First-principles data

With r²SCAN, we obtain for Sc5Pd4Zn [P4/mmm] an elastic shear modulus of 35.4 GPa, a Young's modulus E of 96.1 GPa, a negative ratio of transverse to axial strain of 0.36, a calculated density of 6.61 g/cc, a bulk modulus of 111 GPa and a universal anisotropy index A^U of 0.85. With r²SCAN, we obtain for Ca6Ag2Ga [Fmmm] a DOS(EF) of 0.56 per eV per atom. Calculations on CuCd2TeO6 [C2/m] with HSE06 yield a calculated energy gap of 2.61 eV. Calculations on LaNi3Zn9 [C2/m] with r²SCAN yield a lanthanum 5d occupation number per atom of 3.2, a band center ε_5d − EF of occupied La states of -2.42 eV, a lanthanum 4f occupation number per atom of 0.2, a band center ε_4f − EF of occupied La states of -2.02 eV, a nickel 3d occupation number per atom of 9.0 and a band center ε_3d − EF of occupied Ni states of -1.76 eV.